Within PBEsol, the band of the bend of OH bonded to Hf (mixed with the torsion of OH bonded to Si; one mode per cell) at the reacting site after the step Hf-O-H* + HfCl4 → Hf-O-HfCl3* + HCl (earlier: HfCl4 binds at O-H and loses Cl as HCl, then H2O replaces the grafted group's Cl with OH, releasing HCl (three times)) on α-cristobalite SiO₂(101) surface with 4.9 single silanol groups per nm² (A_cell = 1.6 nm²) (remark: not checked against measurements; the product may have lower forms; rough, from few k-points) is found to have an IR band intensity per simulation cell (sum over both field directions parallel to the surface) of 82 km/mol.